Crystal, System, Functional, WBO_min(Pb–O_P), Highest Wiberg bond order from Pb to the ligand's phosphoryl O, Lowest Pb–OH2 Wiberg bond index, Highest Wiberg bond index (WBI) between Pb and a coordinated water molecule
monoanion [Pb(C2H5O7P2)(H2O)3]⁻ in water solution, "roughly square pyramidal, singlet, ligand bound by 2 phosphoryl O, protonated at alcohol O and phosphoryl O; ligand, in any protonation state: 1-hydroxyethane-1,1-diphosphonate", ωB97M-V/SMD//B3LYP-D4 with no outer waters, 0.34, 0.37, 0.12, 0.20